DFT results

crystal; space group; system; method; remark; result
BaN2; C2/c; (010) surface, 8.7 Å film; GGA-PBEsol; -; "average nearest-neighbor distance 1.687 Å; separation of the film's two opposite outermost atomic planes 7.317 Å; shortest interatomic distance d_min 1.192 Å"
A15 Nb3Pt; Pm-3n; -; GGA-PBEsol; -; DOS near E_F (about ±0.4 eV) 1.090 states/eV per atom
SnGeSi8C10; Pm; -; GFN1-xTB (tight binding); doubtful; electron band mass 0.48 m0
NbWMo; P3m1, trigonal; Ti_Nb, 1 out of 9; GGA-PBEsol; -; DOS near E_F (about ±0.4 eV) 0.539 states/eV per atom
SnSi₃C₂Ge₂; Pmm2, orthorhombic; P_C (next to 4 Si), 1 out of 8; GGA-PBEsol; -; DOS near E_F (about ±0.4 eV) 0.283 states/eV per atom
Mo₂SSe₃; P3m1, trigonal; Se_Mo⁰ (next to 3 S and 3 Se), vs. pure elements, 24 atoms/cell; PBE+D3(BJ); -; formation enthalpy 5.43 eV
W₃AlC₂; P6₃/mmc, hexagonal; -; DFT-LDA; -; "DOS near E_F (about ±0.4 eV) 0.626 states/eV per atom; Hill shear modulus 108.4 GPa; aggregate Young's modulus Y (VRH) 285.7 GPa; second-order elastic constant C11 398.4 GPa; second-order elastic constant C12 186.0 GPa; second-order elastic constant C13 192.8 GPa"
Bi₃SbAs₂Se₃Te₆; -; 2D form; HSEsol; doubtful; ionization potential 5.86 eV